According to HISS, substitutional niobium on the tin site (NbSn) in SnZnCdSe4 (space group I-4, no. 82) (1 of 5 replaced) (remark: doubtful) has a calculated largest gap near EF of 1.306 eV.

According to TASK, Re substituting for Mo (site 2 of 4) in a sheet of TiMo4S8Se2 (1 in 8) has a calculated largest gap near EF of 0.807 eV and a calculated HOMO-LUMO gap of 0.000 eV.

According to DD-RSH-CAM, Ru substituting for W in 2H-WTe2 (space group P63/mmc) (1 in 8) has a calculated largest gap near EF of 0.606 eV and a calculated HOMO-LUMO gap of 0.606 eV. In the lab, WTe2 (1T', 6-layer polytype) shows a band gap of 0.06 eV (quantum spin Hall monolayer on bilayer graphene/6H-SiC, scanning tunneling spectroscopy).

At the DD-r2SCANH level, substitutional germanium on the oxygen site (GeO) in rutile tin dioxide (1 of 16 replaced) shows a calculated largest gap near EF of 1.821 eV and a calculated HOMO-LUMO gap of 1.516 eV. As measured, SnO2 (P42/mnm) has a band gap of 3.5 eV (n-type electrode).